DFT results

## (-111) facet of monoclinic HfO2 bearing 2.3 terminal and 6.9 bridging chlorine atoms per square nanometer, MoO2Cl2 adsorbed, simulation cell cross-section 1.31 nm²
HSE06-D3(BJ)//r²SCAN+rVV10 results
remark: not checked against measurements; includes the strain of a crowded layer
molecular adsorption energy, E(surface + molecule) − E(surface) − E(molecule): -0.66 eV